Computed values

P42/nmc HfO<sub>2</sub> with 1.56% of the anion sites occupied by N and 1.56% by H, Hf<sub>32</sub>O<sub>62</sub>NH cell at its equilibrium lattice parameters / LDA (remark: not checked against measurements) / shortest lattice parameter of the pseudocubic cell 5.004 Å / intermediate pseudocubic lattice parameter 5.004 Å / long-axis lattice parameter of the pseudocubic cell 5.094 Å
loss of one O atom from adsorbed HCHO to the Mo(110) surface, leaving CH<sub>2</sub>* and O*, at a (CH<sub>3</sub>)<sub>3</sub>CN precoverage of 2.9 per nm², 1.75 nm² surface supercell / optB88-vdW//rev-vdW-DF2 (remark: the same calculation in rev-vdW-DF2 missed its lab check on clean surfaces' barriers) / forward activation barrier from the adsorbed reactant 0.44 eV / E<sub>a</sub> of the reverse step, with the products adsorbed apart as the reference 2.19 eV
bare Co(0001), surface Co atom (bonded to 9 Co, and to 2 C and Co of the adsorbate; 0.2 Å above the adsorbate-free surface's top heavy atom; one of 2 alike) beside intact adsorbed CoCp2, coverage 1.19 per nm² / r2SCAN ΔSCF on r2SCAN+rVV10 geometries (remark: its lab check passed, but had no case like this; partly dissociated, with a bond stretched by over 18%; at best metastable, as a reacted form is lower; about the mean of a spin-split line) / Co 2p3/2 BE shift from the substrate signal -0.09 eV / initial-state Co 2p3/2 chemical shift referenced to the substrate signal -0.15 eV / Co 2p3/2 core-level shift from the substrate line (final-state part only) 0.06 eV
amorphous GaZnO_x (Ga/Zn = 1/5), O atom (of a hydroxyl; neighbours Ga at 1.90 Å (which has 4 O), Zn at 2.19 Å (4 O), Zn at 2.41 Å (4 O); H at 0.991 Å; 0.99 Å from the defect) at interstitial H (charge +1; as a hydroxyl; nearest metals Zn at 2.4 Å, Ga at 2.5 Å, Zn at 2.6 Å, Zn at 2.6 Å and Zn at 2.8 Å), smeared by 1 eV, energy axis anchored to the peak position measured for ZnO / LAK with a full core hole on r2SCAN geometries (remark: not checked against measurements; a learned potential made the glass; includes a lasting rearrangement of the glass) / O K-edge σ<sub>abs</sub> at peak 1 of 2 1.14 Mb / O K-edge XANES peak height (absolute cross section, 2nd of 2 peaks) 0.40 Mb